Calculated properties

Formula & Space group & System & Method & Result \\
\hline
VNbC$_{2}$ & P-6m2, no. 187 & ε$_{biax}$ = -3% in the (0001) plane & revPBE & D(E) averaged from about 0.2 eV below to about 0.2 eV above E$_{F}$ 0.601 states/eV per atom; average v$_{F}$ 3.372 10⁵ m/s; elastic strain energy 28.90 meV atom⁻¹; avg. in-plane stress (+ = tension) -15.66 GPa \\
MoIn$_{2}$B$_{2}$ & Imm2, no. 44 & - & DFT (LDA) & D(E) averaged from about 0.2 eV below to about 0.2 eV above E$_{F}$ 0.309 states/eV per atom \\
GeO & Cmce & - & HSE06@PBE & computed electronic band gap 2.7 eV \\
SrAl$_{2}$ZrO$_{6}$ & R32, no. 155 & - & DFT (PBE) & computed lowest direct bandgap 3.642 eV \\
ordered Mg$_{0.5}$Zn$_{0.5}$O & Pmc2$_{1}$, no. 26 & -2% [100] uniaxial strain & PET-OMat-S+D3(BJ) (machine-learned potential) & elastic strain energy 2.015 meV atom⁻¹; uniaxial normal stress (compression negative) -2.721 GPa \\
Sn$_{8}$C$_{7}$Ge & P3m1, no. 156 & - & rev-vdW-DF2 & volumetric mass density 6.540 g/cc; average nearest-neighbor distance ⟨d$_{NN}$⟩ 2.227 Å; lattice parameter a 3.633 Å; lattice parameter c 24.58 Å; mean first-shell distance at the Sn site 2.213 Å \\
MoSe2 & - & sheet, +2.4% uniaxial strain in its plane, at right angles to a shortest lattice vector & HSE03 & computed electronic band gap 1.8 eV \\
calcium metaantimonate & P-31m, no. 162 & in the PbSb$_{2}$O$_{6}$ lattice & RPBE & average electron effective mass 0.40 mₑ \\
TaV$_{3}$O$_{8}$ & Cmmm, no. 65 & (100) biaxial strain, ε$_{∥}$ = +1.6%, ε$_{⊥}$ = 0 & DFT (PBEsol) & largest on-site spin moment 1.347 Bohr magnetons; elastic strain energy 9.510 meV atom⁻¹; avg. in-plane stress (+ = tension) 9.298 GPa \\
Co$_{3}$Au$_{3}$Sn$_{2}$ & P-6m2, no. 187 & ε$_{biax}$ = +3% in the (0001) plane & DFT (PBE) & D(E) averaged from about 0.2 eV below to about 0.2 eV above E$_{F}$ 1.065 states/eV per atom; spin polarization near the Fermi level -56.53 %; largest on-site spin moment 1.164 Bohr magnetons \\
GaAl2As3 & Imm2 & - & DFT (r2SCAN) & computed electronic band gap 1.8 eV \\
B2 TaMo & - & - & DFT (PBE) & volumetric mass density 13.65 g/cc; average nearest-neighbor distance ⟨d$_{NN}$⟩ 2.797 Å; lattice parameter a 3.230 Å; Ta-site bond length averaged over the 8 nearest neighbours 2.797 Å \\